First-principles data

Within optB88-vdW, rhombohedral ScNbPSe₂ (R3m) is found to have an atomic volume of 21.1 Å³/atom.

tetragonal CoNi₃Ge₂Si₂ (P4mm) was studied in PBEsol, where its density of states N(E) averaged over approximately E_F ± 0.2 eV equals 0.222 states/eV per atom.

η2-AlCu (C2/m) was studied in LDA, where its minimum first-shell coordination distance d_min of Al equals 2.354 angstrom and its d_max from Al to its first coordination shell equals 3.026 angstrom.

Within PET-MAD-S 1.6 (machine-learned potential), monoclinic W₃Ti₂ (C2/m) (remark: without LO-TO splitting) is found to have an ω_max(Γ) of 260 cm-1.